* CdMgCs₂As₂ (P4̄m2): r2SCAN+rVV10 density-of-states mass of conduction electrons 0.31 m0, N_c at room temperature 4.4e+18 per cm³, energy difference between the first and second conduction bands 0.48 eV, hole effective mass m_p* 0.61 m0, DOS effective mass m*_DOS (holes) 1.8 m0, N_v at room temperature 5.9e+19 per cm³
* SrMgInAl2 (Imm2): DFT (r2SCAN) single-crystal elastic constant C44 41.4 GPa, single-crystal elastic constant C55 44.7 GPa, single-crystal elastic constant C66 33.9 GPa